DFT results

PdPt3SiGe3 [I4mm] by PW91 (remark: doubtful: it includes the strain energy of another functional's geometry) => mixing enthalpy with respect to I4mm Pd4SiGe3 and I4mm Pt4SiGe3 -2.772 meV atom⁻¹